Simulation summary

DFT (r2SCAN) run on low-density amorphous structure of InGaZnO4 at 4.75 grams per cubic centimetre, Zn atom (bonded to 4 O; 3.67 Å from the defect) at interstitial H (charge +1; as a hydroxyl; nearest metals In at 2.6 Å, In at 2.6 Å, Zn at 3.7 Å, Zn at 3.7 Å and Zn at 3.8 Å) (remark: such values missed their lab check; a learned potential made the glass) finished: quadrupole coupling C_Q of ⁶⁷Zn = -16.2 MHz, field-gradient asymmetry η = 0.30